| Compound | System | Method | Remark | Energetically favored charge state with EF at the VBM of germanium [e] | Stable charge state at the Ge CBM [e] |
|---|---|---|---|---|---|
| interstitial H near the Ge(001)/HfO₂ interface | 5.3 Å inside the Ge at interface 2, the lower (001) face against HfO₂, bonds to 2 Ge in the +1 charge state and to 1 Ge in the -1 charge state | DFT-r2SCAN | one site in one model; shallow levels aren't counted; its depth differs with its charge | 1 | -1 |